Simulation summary

Within r²SCAN + T-matrix and Boltzmann transport, a fluorine atom occupying a carbon lattice site in β-SiC (charge +3, defect conc. 1E20 cm-3, w/o free-carrier scattering) (remark: this method missed its lab check on dopants that give free carriers; the defect's scattering is probably a little low; rough, as a distortion around the defect is nearly unstable) is found to have a mean phonon-defect scattering rate (2 THz) of 1.2 ns⁻¹, a mean phonon-defect scattering rate (3 THz) of 21 ns⁻¹, a mean phonon-defect scattering rate (4 THz) of 360 ns⁻¹, a mean phonon-defect scattering rate (6 THz) of 23 ns⁻¹, a mean phonon-defect scattering rate (8 THz) of 110 ns⁻¹ and a mean phonon-defect scattering rate (12 THz) of 79 ns⁻¹.